Computed values

Crystal; Method; Hirshfeld charge on the Pt in the first reactant [e]; Si-H distance (reacting bond in the second reactant) [Å]; Si-H Mayer bond order (reacting bond in the second reactant); Hirshfeld charge on the Si in the second reactant [e]
oxidative addition reaction Pt(CH3)2 + SiHCl3 → PtH(SiCl3)(CH3)2 in the gas phase; ωB97X-D3(BJ); 0.17; 1.47; 0.94; 0.35